DFT results

## Zr2MoGe2 [P4/mbm]
BEEF-vdW results
electronic density of states near the Fermi level (within about 0.4 eV): 0.397 states/eV per atom

## Mg-Cu-In compound MgCu2In [#194], neutral Mg-on-Cu antisite defect, 32-atom cell
LDA results
electronic density of states near the Fermi level (within about 0.4 eV): 0.273 states/eV per atom